the reaction cyclo[CH(SiCl2)CHCHCHCH]* → (Cp)* + SiCl2* on Co/Si-terminated CoSi2(110) was studied in rev-vdW-DF2 (remark: this method missed its lab check; the saddle has no imaginary mode on a rigid slab), where its forward activation barrier from the adsorbed reactant equals 0.82 eV.